First-principles data

When Sc<sub>5</sub>Se<sub>4</sub> (I4/m) is calculated with PBEsol, the density of states within about 0.4 eV of the Fermi level is 0.801 states/eV per atom.
We ran LDA on Hf substituting for Nb (site 2 of 2) in NbRh (Pmma) (1 in 12) and found that its density of states within about 0.4 eV of the Fermi level is 0.904 states/eV per atom.
When Cd incorporated on the Zn sublattice in TiPd<sub>2</sub>Zn (I4/mmm) (11.1% Cd doping) is calculated with PBEsol (remark: doubtful: the average over energy may be far from the value at the Fermi level itself, and can even change the other way), the density of states within about 0.4 eV of the Fermi level is 0.716 states/eV per atom.
When CoPdPt<sub>2</sub>Se<sub>6</sub> (R-3) is calculated with OFR2, the density of states within about 0.4 eV of the Fermi level is 0.413 states/eV per atom and the energy of mixing from CoPd3Se6 and CoPt3Se6 in the R-3 structure is -47.80 meV/atom.
We ran vdW-DF3-opt1 on Ba incorporated on the La sublattice in La<sub>2</sub>BiS (R-3m) (1 in every 14 substituted) and found that its density of states within about 0.4 eV of the Fermi level is 0.445 states/eV per atom.
When Ta<sub>2</sub>Se<sub>8</sub>ICl (P1) is calculated with LDA, the density of states within about 0.4 eV of the Fermi level is 0.479 states/eV per atom.
We ran v2-sregTM on InGaSbBi (I2<sub>1</sub>2<sub>1</sub>2<sub>1</sub>) and found that its density of states within about 0.4 eV of the Fermi level is 0.076 states/eV per atom.
When Ba<sub>4</sub>O<sub>3</sub> (R-3m) is calculated with r²SCAN+SOC, the density of states within about 0.4 eV of the Fermi level is 0.388 states/eV per atom.
When Ga incorporated on the Al sublattice (next to 2 Ir and 6 Rh) in IrRh<sub>5</sub>Al<sub>6</sub> (C2/m) (1 in every 18 substituted) is calculated with BEEF-vdW, the density of states within about 0.4 eV of the Fermi level is 0.350 states/eV per atom.
When vanadium incorporated on the Mo sublattice in Mo<sub>2</sub>Ga<sub>2</sub>C (P6<sub>3</sub>/mmc) (6.25% V doping) is calculated with PBEsol, the density of states within about 0.4 eV of the Fermi level is 0.437 states/eV per atom.
We ran PBEsol on N incorporated on the C sublattice (next to 3 Hf and 1 Ta) in HfTaSi<sub>2</sub>C<sub>4</sub> (P3m1) (6.25% N doping) and found that its density of states within about 0.4 eV of the Fermi level is 0.248 states/eV per atom.
When a neutral Nb vacancy defect (next to 12 Nb and 2 Ru) in Nb<sub>4</sub>Ru (P-1) (35 atoms per supercell) is calculated with HSE06, the density of states within about 0.4 eV of the Fermi level is 0.656 states/eV per atom.
When Sn incorporated on the In sublattice in La<sub>3</sub>RhIn<sub>3</sub>Si<sub>2</sub> (P31m) (1 in every 9 substituted) is calculated with r²SCAN+SOC, the density of states within about 0.4 eV of the Fermi level is 0.429 states/eV per atom.
We ran BEEF-vdW on Au incorporated on the Cu sublattice in Y<sub>5</sub>CuTe<sub>4</sub> (I4/m) (1 in every 4 substituted) and found that its density of states within about 0.4 eV of the Fermi level is 0.585 states/eV per atom.
We ran r²SCAN+SOC on neutral antisite Si on the C sublattice (site 3 of 3) in Mo<sub>4</sub>C<sub>3</sub>Si (Pmm2) (32 atoms per supercell) and found that its density of states within about 0.4 eV of the Fermi level is 0.355 states/eV per atom.
When Zn incorporated on the Ag sublattice in AgCu<sub>3</sub> (P4/mmm) (12.5% Zn doping) is calculated with LDA, the density of states within about 0.4 eV of the Fermi level is 0.269 states/eV per atom.